Simulation summary

Y₅S₇ in C2/m, neutral S vacancy defect (site 4 of 4), 36-atom simulation cell
functional: HSE
density of states within about 0.4 eV of the Fermi level: 0.147 states/eV per atom

Pt12Pd3Ga in P4/mmm
functional: r2SCAN+SOC
density of states within about 0.4 eV of the Fermi level: 1.138 states/eV per atom

ordered In₀.₅Ga₀.₅S in I4/mcm
functional: LDA
remark: doubtful: it includes the strain energy of another functional's geometry
energy of formation: -0.6 eV per atom

NiBi₂O₆ in P4₂/mnm, (001) face, 14.7 Å thick layer
functional: GGA-PBEsol
density of states within about 0.2 eV of the Fermi level: 0.427 states/eV per atom
spin polarisation near the Fermi level: -12.83 %
largest spin moment on one atom: 0.710 μB

GdCu₂Ge₂ in I4/mmm, (100) face, 6.0 Å thick layer
functional: r²SCAN
remark: doubtful: it includes the strain energy of another functional's geometry
surface energy: 1.5 J/m²

Cu₂CdSiS₂Te₂ in Fmm2, (110) face, 14.4 Å thick layer
functional: r²SCAN
electron affinity: 4.2 eV

Y₃Sc₂InN₆ in Cm
functional: r2SCAN+SOC
theoretical widest gap near the Fermi level: 1.010 eV
theoretical gap between filled and empty levels: 1.010 eV

Sc₄IrCu₂In in C2/m
functional: GGA-PBEsol
volume: 18 Å³ per atom

Ba₄PBiO in I4mm, substitutional Sb impurity at the Bi site, 1/5 substitution
functional: HSE
theoretical widest gap near the Fermi level: 1.148 eV
theoretical gap between filled and empty levels: 1.148 eV

alpha-magnesium nitride, substitutional Ni impurity at the Mg site, 1/24 substitution
functional: r2SCAN+rVV10
net spin moment of the cell: 2 μB
largest spin moment on one atom: 1.462 μB

TiMo₃S₂Te₆ in P3m1, substitutional Bi impurity at the Te site (site 1 of 6), 1/24 substitution
functional: rVV10
density of states within about 0.4 eV of the Fermi level: 0.362 states/eV per atom

NbPtGe in Pnma, (001) face, 7.5 Å thick layer
functional: HSE
density of states within about 0.2 eV of the Fermi level: 0.387 states/eV per atom

Bi4Sb2SeTe8 in P3m1, neutral Bi vacancy (site 2 of 4), 45-atom cell
functional: LDA (VWN)
remark: doubtful
net spin moment of the cell: 0.001 μB
largest spin moment on one atom: 0.000 μB

CdZn₅Se₃Te₃ in Cm, substitutional Au impurity at the Zn site (site 3 of 5), 1/15 substitution
functional: PET-MAD-S 1.6 (machine-learned potential)
substitution energy: 2.0 eV

Ba₃La₃As₂PSe₃ in Cm
functional: MACE-MPA-0 (machine-learned potential)
energy of formation: -1.7 eV per atom

TlHClBr in Cm, (010) face, 12.5 Å thick layer
functional: optB88-vdW
ionization potential: 5.9 eV

La₃GaO in C2/m, neutral La vacancy defect (15-fold site), 30-atom supercell, referenced to the pure elements
functional: GGA-PBEsol
defect formation energy: 2.4 eV

La₂GeMoO₈ in I4̄, neutral Mo vacancy defect, 48-atom supercell, referenced to the pure elements
functional: r2SCAN+rVV10
defect formation energy: 17.4 eV

GdPS in Pnma, substitutional Br impurity at the S site (site 2 of 2), 1/16 substitution
functional: GGA-PBEsol
lattice constant a: 5.361 Å
lattice constant b: 5.290 Å
lattice constant c: 16.58 Å
mean distance from the doped site to its 5 nearest neighbours: 2.903 Å
change in volume per atom: 0.040 %

Co₈In in I4/mmm
functional: GGA-PBEsol
density of states within about 0.2 eV of the Fermi level: 0.998 states/eV per atom
spin polarisation near the Fermi level: -59.12 %
shear modulus (Hill average): 89.67 GPa
Young's modulus (Hill average): 234.4 GPa
elastic constant C11: 316.8 GPa
elastic constant C12: 128.3 GPa

Ge₂N₂S in Cmc2₁
functional: SevenNet-0 (machine-learned potential)
bulk modulus: 63 GPa

Pb₈Sn₂S₅Se₅ in P1̄, neutral Sn-on-Pb antisite defect (site 4 of 4), 40-atom supercell, referenced to the pure elements
functional: MS0
remark: doubtful: it includes the strain energy of another functional's geometry
defect formation energy: 0.3 eV

Ba₃Sc₂Bi₄ in C2/m
functional: vdW-DF3-opt2
remark: doubtful: it includes the strain energy of another functional's geometry
energy of formation: -0.8 eV per atom

Sr₂RuCuO₆ in I4/m, (100) face, 7.9 Å thick layer
functional: HSE
remark: doubtful
electron affinity: 5.2 eV

Mg5Se4Te in I-4m2, (100) surface, 8.6 Å film
functional: rVV10
surface energy: 0.5 J/m²

TiVGe in Pnma, (100) face, 6.6 Å thick layer
functional: GGA-PBEsol
remark: doubtful: the cells may be in different spin or electronic states, so their differences needn't come from the stated change
net moment: 0.3 μB per atom

SrZn₂Al₆ in P4/mmm, neutral Zn vacancy defect, 36-atom simulation cell
functional: rev-vdW-DF2
density of states within about 0.4 eV of the Fermi level: 0.418 states/eV per atom

CeAgCd₂ in Fm3̄m, neutral Ag-on-Cd antisite defect, 32-atom supercell, referenced to the pure elements
functional: MACE-MPA-0 (machine-learned potential)
defect formation energy: 0.2 eV

Ga₃Al₂N₂P₃ in Cm
functional: GGA-PBEsol
energy of formation: -0.5 eV per atom

Ta₄MoCr in P4/mmm, (110) face, 4.5 Å thick layer
functional: HSE03
remark: doubtful: it includes the strain energy of another functional's geometry
surface energy: 2.8 J/m²

CuZn2P2O8 in P-1, (001) surface, 18.4 Å film
functional: r2SCAN+D3(BJ)
surface energy: 0.6 J/m²

Ag₂In₂S₃Te in C2, substitutional As impurity at the Te site, doped with 12.5% arsenic
functional: HSE
lattice constant a: 13.03 Å
lattice constant b: 6.006 Å
lattice constant c: 6.112 Å
mean distance from the doped site to its 4 nearest neighbours: 2.628 Å
change in volume per atom: -0.664 %